Within DFT (PBEsol), the band of the Si-O stretch of OH bonded to Si (the lower in wavenumber of 2 such; one mode per cell) at the reacting site after the step Zn-O-H* + HfCl4 → Zn-O-HfCl3* + HCl (earlier: ZnMe2 binds at O-H and loses Me as CH4, then H2O replaces the grafted group's Me with OH, releasing CH4) on α-cristobalite SiO2(101) with 4.9 single silanols per nm² (1.6 nm² cell) (remark: not checked against measurements; the product may have lower forms) is found to have an IR intensity per cell with the field normal to the surface of 79 km/mol.